Computed values

## melt-quenched amorphous InGaZnO4 (quench rate 3 K/ps), O atom (bonded to 1 In, 1 Ga and 1 Zn at 1.84 to 2.07 Å), quenched, defect-free, sample ID 2
LAK on r2SCAN geometries results
remark: such values missed their lab check; a learned potential made the glass
quadrupole coupling C_Q of ¹⁷O: 3.97 MHz